Task: estimate the HSE result for Mn4Co8Al2SnSi (#12) (remark: doubtful).
Answer: Mn2Co4AlSn–Mn2Co4AlSi mixing energy (R-3m endmembers as reference) 3.037 meV per atom